Computed values

(0001)-oriented α-Al2O3 with its surface hydroxylated to 15.3 bridging OH per nm², Al atom (bonded to H and 2 C, and to O of the surface) of intact adsorbed AlHMe2, coverage 0.73 per nm² by HSE06 ΔSCF on r2SCAN+rVV10 geometries (remark: its lab check passed, but had no case like this; its calibration, in a metal, may not carry over) → Al 2p3/2 core-level binding energy (CLBE, from the surface's pre-adsorption vacuum level, aligned to one measured peak) 77.00 eV